Simulation summary

Within r2SCAN, the Ca2FeMoO6 (010) surface in P21/c, #14 (thickness t = 5.5 Å) (remark: doubtful: it includes the strain energy of another functional's geometry) is found to have an E_surf of 1.1 J m-2.

Within r2SCAN+SOC, the TaNbWRu (110) surface in F-43m, #216 (thickness t = 6.7 Å) (remark: doubtful: it includes the strain energy of another functional's geometry) is found to have an E_surf of 3.0 J m-2.